Simulation summary

When C$_6$Nb$_2$Si$_3$Ta in P3m1 (constrained to the TaTi$_2$Si$_3$C$_6$ lattice) is calculated with MN12-SX, the electronic DOS in a window of about ±0.4 eV centered on the Fermi energy is 0.217 states/eV per atom. We ran r2SCAN+D4 on Cs2AlGaF8 in I4/mmm and found that its static dielectric constant ε$_0$ is 7. We ran MACE-MPA-0 (machine-learned potential) on Pb2GeSe2Te in P3m1 and found that its average volume per atom is 30 A^3/atom. We ran HLE17 on Al$_2$NP in Pmc2$_1$ and found that its m$_e$* is 0.28 m_e. When LaNi$_2$ScSn$_2$ in P$\bar{3}$m1 (at 3 GPa) is calculated with HSE06 hybrid DFT, the average volume per atom is 20 A^3/atom. We ran DFT (PBEsol) on BaSn$_3$Te$_4$ in Cmmm (remark: doubtful: the gap is so narrow that the bands may be inverted) and found that its directionally averaged hole effective mass (harmonic mean) is 0.059 m_e. When AuPdSi$_2$Sr in I$\bar{4}$m2 (-1.2% strain applied along the [110] axis) is calculated with MACE-MPA-0 (machine-learned potential), the strain energy E$_s$ is 0.609 meV/atom and the uniaxial stress (tension positive) is -0.843 GPa. We ran DFT (PBEsol) on GeMg$_4$P$_8$Sn$_3$ in P1 and found that its minimum optical phonon frequency ω$_{min}$ at the Γ point (imaginary modes negative) is 58.92 cm⁻¹, its ε$_∞$ (isotropic average) is 9.347 and its long-wavelength refractive index n$_∞$ averaged over polarisation directions is 3.057. We ran DFT (PBEsol) on Al$_2$N$_5$Sc$_3$ in R$\bar{3}$m and found that its formation energy is -1.7 eV per atom. When magnesium tin nitride (MgSnN$_2$) in I$\bar{4}$2d is calculated with DFT-LDA, the directionally averaged hole effective mass (harmonic mean) is 0.382 m_e. When HgLaScCd in F-43m is calculated with HSE03, the elastic stiffness c44 is 31.19 GPa, the ν (Hill average) is 0.323, the isotropic aggregate V$_P$ is 3.449 km s⁻¹, the shear sound speed (polycrystalline) is 1.763 km s⁻¹ and the elastic Debye temperature θ$_D$ is 197.6 K. We ran AM05 on KRbLi2S2 in P4mm and found that its average volume per atom is 23 A^3/atom.